DFT results

We ran PBEsol on the band of the umbrella of CH3 bonded to N (6 modes per cell) at the reacting site after the step O-H* + Mo(NMe2)4 → O-Mo(NMe2)3* + HNMe2 on α-cristobalite SiO2(101) with a single-silanol density of 4.9 nm⁻² (computational cell 1.6 nm² in area) (remark: such values missed their lab check in r2SCAN+rVV10; the product may have lower forms) and found that its harmonic wavenumber (intensity-weighted mean) is 1361 cm-1.